Compound, Symmetry, System, Theory, Remark, Result, expt.
monoclinic Hf2Zr5CN6, "Cm, No. 8", "(001) biaxial strain, ε = +1.2%", DFT-PBEsol, -, average DOS within approximately ±0.4 eV of the Fermi level 0.298 states/eV per atom; total energy per atom referenced to zero strain 5.240 meV per atom; average of the two in-plane principal stresses (tension taken as positive) 5.921 GPa, -
monoclinic ordered YSc0.75In0.25N2, "P2/m, No. 10", -, PET-MAD-S 1.6 (machine-learned potential), -, heat of formation -1.8 eV/atom, -
AlN, P-6m2, -, DFT-PBE, doubtful: it includes the strain energy of another functional's geometry, energy difference ΔE vs. the rock salt (B1) structure 650.7 meV per atom, -
monoclinic NaVPO5, "C2/c, No. 15", FM, AM05, -, total magnetic moment per atom 0.1 Bohr magnetons per atom, -
hexagonal CdSe, -, +1.6% biaxial (11-20) strain at constant perpendicular cell length, PBE+D3(BJ), -, lowest zone-center optical phonon frequency (negative if imaginary) 29.99 cm^-1, -
triclinic HfNbN2, "P-1, No. 2", -, DFT-PBEsol, -, average DOS within approximately ±0.4 eV of the Fermi level 0.272 states/eV per atom, -
A15 Cr3Si, -, "(110) biaxial strain, ε = +1%", DFT (r2SCAN), -, crystal density 6.742 g cm⁻³; mean distance to the closest neighbouring atom 2.307 Å; shortest center-to-vertex distance in the Cr coordination polyhedron 2.240 Å; distance from chromium to the furthest atom in its first coordination sphere 2.765 Å; out-of-plane strain normal to (110) -0.643 %, "unstrained Cr3Si (cubic, Pm-3n): density 6.4 g/cm³ (298 K)"
tetragonal Pb2CoZnSe4, "P4/mmm, No. 123", -, revTPSS, doubtful, largest on-site spin moment 1.366 μ_B, -